Calculated properties

HfSiO4 in F-43m (-1% biaxial strain in the (001) plane) was studied in SevenNet-l3i5 (machine-learned potential), where its strain-induced change in total energy equals 1.106 meV/atom and its ⟨σ_∥⟩ (tension positive) equals -0.755 GPa.
Within PBEsol, Ga6S7 in P21/m is found to have a Ga-site bond distance averaged over the first neighbor shell of 2.498 Å.
Within PBEsol, CoRhNiAl3 in P4mm is found to have a cell volume per atom of 12.1 Å³ per atom.
Ga2AlSbAs2 in P3m1 was studied in PET-OMat-S (machine-learned potential), where its B_0 equals 55 GPa.
HfSnTe4 in Imma was studied in LDA, where its DOS near E_F (about ±0.4 eV) equals 0.508 states/eV per atom.
SnGeTe2 in R3m was studied in PET-OMAD-S (machine-learned potential), where its formation energy equals -0.19 eV atom⁻¹.
Ga2AlP2Sb in P3m1 was studied in PBE (remark: doubtful), where its H_V (empirical estimate) equals 5.470 GPa.
Within PBE+SOC, SiSn in Fm-3m (remark: doubtful: the k-mesh, or the interpolation on it, may be too coarse) is found to have a DOS near E_F (about ±0.2 eV) of 0.507 states/eV per atom and a mean Fermi velocity ⟨v_F⟩ of 12.95 10⁵ m/s.
boron nitride (BN) in P-6m2 (+3% biaxial strain in the (0001) plane) was studied in LDA (remark: doubtful), where its CBM effective mass equals 0.82 m₀.
SiGe in Cm was studied in GW (G₀W₀@PBE), where its calculated E_g (direct) equals 1.467 eV.
Within RPBE, a two-dimensional crystal of SnPtS2Se2 (-1.2% biaxial strain in its plane) is found to have a CBM effective mass of 0.52 m₀.
HfWO4 in I-4m2 was studied in CHGNet 0.3.0 (machine-learned potential) (remark: doubtful: it relaxed to a cell whose proportions differ from the given one's by over 8%), where its softest optical mode frequency at q = 0 (negative if unstable) equals 86.69 cm^-1.